DFT results

a-InGaZnO4 (low density, 5.24 g/cc), O atom (bonded to 1 In, 1 Ga and 1 Zn at 1.80 to 2.06 Å), undefected host, quenched structure no. 4 / LAK on r2SCAN geometries (remark: such values missed their lab check; a learned potential made the glass) / ¹⁷O quadrupolar coupling constant C_Q: 4.58 MHz